Crystal, Case, Method, Remark, Result
"hydrogen-terminated Si(001)-2×1 surface, in-plane strain −1.5% (positive = tensile)", "reaction Ge2H6(g) + H* → GeH3* + GeH4(g) (exchange with a surface group; the molecule's Ge atom gives one of its own H atoms to the leaving group, and takes the surface's) at a surface Si atom, surface cell area 2.29 nm²", ωB97M-V//r²SCAN+rVV10 with a CCSD(T) cluster correction, not checked against measurements, "binding energy before reaction (negative if bound) -0.45 eV; reaction energy with both reactants and products at infinite separation -0.17 eV; E_rxn with the gaseous product still adsorbed, relative to the separated reactants -0.38 eV; E_des of the gaseous product 0.20 eV"
α-cristobalite SiO2(101) with 4.9 single silanols per nm², "etch step (*O)3Si(SH) + HF(g) → (*O)3SiF + H2S(g) (HF replacing SH), 1.63 nm² cell", HSE06-D3(BJ)//r²SCAN+rVV10, not checked against measurements, binding energy of the reactant to the surface (negative if bound) -0.49 eV; E_rxn (non-interacting products minus non-interacting reactants) -0.59 eV; net energy change from separated reactants to separated products at the best site located -0.68 eV; energy of reaction from infinitely separated reactants to surface-bound products prior to desorption -0.89 eV; desorption energy of the gas-phase product 0.30 eV